Within r2SCAN+rVV10, tetragonal Ti2NbMo5 (No. 139) (remark: doubtful: it includes the strain energy of another functional's geometry) is found to have an E_mix (ref. Ti3Mo5 and Nb3Mo5, both Im-3m) of -4.482 meV/atom.